[GGA-PBEsol] ReRh2 (Immm) (remark: without LO-TO splitting): highest-frequency Γ mode without LO–TO splitting = 247 cm-1
[HSE] Ti2N2O (I4/mmm): incompressibility = 190 GPa